formula & space group & method & remark & heat of formation [eV per atom] \\
\hline
hexagonal Y$_3$FeAl$_5$ & P$\bar{6}$2m & SevenNet-l3i5 (machine-learned potential) & not the ground state & -0.46 \\